| formula | system | functional | remark | number of contacts per unit area between film Sc and electrode Hf atoms [per nm²] | shortest contact distance between film Sc and electrode Hf atoms [Å] | mean separation of film Sc and electrode Hf atoms in contact across the interface [Å] |
|---|---|---|---|---|---|---|
| a shorted capacitor of wurtzite Al0.67Sc0.33N (0001) between Hf(0001) electrodes | 8 cation planes thick, ordered alloy with zigzag chains of the rarer cation, hcp Hf strained to fit the film, single domain, at the interface that the polarization points toward | r²SCAN+rVV10 | not checked against measurements; an interface reacted; the film reconstructed here | 10.9 | 3.08 | 3.11 |